According to LAK on r2SCAN geometries, a Zn atom (bonded to 5 O at 1.97 to 2.20 Å) (the lower in coupling of 2 such) in InGaZnO₄ (amorphous) (defect-free, melt-quenched sample 7) (remark: such values missed their lab check; a learned potential made the glass) has an electric quadrupole interaction constant C_Q(⁶⁷Zn) of 11.7 MHz.